First-principles data

With HSE06, we obtain for a substitutional bromine impurity at the selenium site (Br_Se) in ordered HgSe0.5Te0.5 (P-4m2) (substitution level 1/8) (remark: doubtful: it includes the strain energy of another functional's geometry) a substitution energy of 0.01 eV.

Calculations on ordered Rb0.5K0.5LiSe (P4mm) with r2SCAN yield a calculated widest gap near the Fermi level of 3.030 eV and a calculated gap between filled and empty levels of 3.030 eV.

With HSE06, we obtain for ordered Ru2Si2.25Ge0.75 (C2) (remark: doubtful: it includes the strain energy of another functional's geometry) an energy of mixing from Ru2Ge3 and Ru2Si3 in the P-4c2 structure of 19.32 meV/atom.

Calculations on the NiO2Rb3(100) surface (P42/mnm) (slab thickness = 12.5 Å) with PBEsol yield a surface energy of 0.40 J/m2.

Calculations on the Ga4O8Si(110) surface (C2/m) (slab thickness = 8.5 Å) with HSE06 yield an ionization potential of 8.45 eV.

With LDA, we obtain for the Ge3SSeTe(010) surface (Cm) (slab thickness = 5.9 Å) an ionization potential of 4.99 eV.

Calculations on Heusler Co2MnSi with r2SCAN (remark: doubtful: the average over energy may be far from the value at the Fermi level itself, and can even change the other way) yield a spin polarisation near the Fermi level of 84.89 %.

Calculations on a substitutional gallium impurity at the silicon site (Ga_Si) in AgPt5Si (P4/mmm) (substitution level 1/4) with r2SCAN yield a substitution energy of 1.11 eV.

With PBEsol, we obtain for Cl substituting for F (site 3 of 4) in SrY2F8 (C2) (1 in 24) a calculated widest gap near the Fermi level of 6.274 eV and a calculated gap between filled and empty levels of 6.274 eV.

Calculations on the CdHg2SeTe2(010) surface (Cmc21) (slab thickness = 7.8 Å) with HSE12s yield a calculated band gap of 1.59 eV.

Calculations on Cu2Sc3Zn (P4/mmm) with r2SCAN yield a lattice constant a of 3.261 Å and a lattice constant c of 9.907 Å.

Calculations on the Al3FeSn2Y3(10-10) surface (P-62m) (slab thickness = 12.4 Å) with r2SCAN yield a density of states within about 0.2 eV of the Fermi level of 0.489 states/eV per atom.

Calculations on As2KNaPd (Cmcm) with r²SCAN+rVV10 (remark: doubtful: it includes the strain energy of another functional's geometry) yield a formation energy of -0.59 eV/atom.

With HSE06, we obtain for the AgCuLaY(110) surface (F-43m) (slab thickness = 5.1 Å) a density of states within about 0.2 eV of the Fermi level of 0.865 states/eV per atom.

Calculations on a substitutional tungsten impurity at the niobium site (W_Nb) in niobium monoxide (Pm-3m) (4.17% W substitution) with r2SCAN yield a density of states within about 0.4 eV of the Fermi level of 0.407 states/eV per atom.

With SevenNet-0 (machine-learned potential), we obtain for the AgO2Tl(11-20) surface (R-3m) (slab thickness = 12.0 Å) a surface energy of 0.47 J/m2.

Calculations on a substitutional antimony impurity at the iron site (Sb_Fe) in βII-lithium iron silicate (substitution level 1/4) with r2SCAN yield a calculated widest gap near the Fermi level of 1.464 eV and a calculated gap between filled and empty levels of 0.000 eV.

With LDA, we obtain for a neutral selenium vacancy defect (Vac_Se) (site 7 of 9) in SSe9Sn3Ti2 (P1) (30-atom supercell) a density of states within about 0.4 eV of the Fermi level of 0.295 states/eV per atom.

Calculations on Cd2Hg2SSe3 (R3m) with HSE06 yield a calculated widest gap near the Fermi level of 0.488 eV and a calculated gap between filled and empty levels of 0.488 eV.

Calculations on the melilite-type Be2Nd2O7Si(100) surface (slab thickness = 3.7 Å) with HSE06 yield a magnetic moment of 0.50 μB/atom.

Calculations on an isolated sheet of S6Sn2Zr (P-31m) (layer count 1) with LDA yield an ionization potential of 7.00 eV.

Calculations on an isolated sheet of CCl2Lu2 (R-3m) (2 ML) with r²SCAN+D3(BJ) yield a cleavage energy of 0.27 J/m2.

With OFR2, we obtain for a substitutional boron impurity at the tellurium site (B_Te) in Nb5Te4 (I4/m) (substitution level 1/12) (remark: doubtful: it includes the strain energy of another functional's geometry) a substitution energy of 1.10 eV.

With HSE06, we obtain for CaSb (P63/mmc) a formation energy of -1.02 eV/atom.